DFT results

formula, symmetry, theory, D(EF) [per eV per atom]
Zr3Au4Al2, C2/m, r2SCAN meta-GGA, 0.45
Ba4AuGa, "P4/mmm, no. 123", r²SCAN+rVV10, 0.73
BaCaMgGa, "F-43m, no. 216", r2SCAN meta-GGA, 0.78
CaNiSn4, Cmcm, r2SCAN meta-GGA, 0.42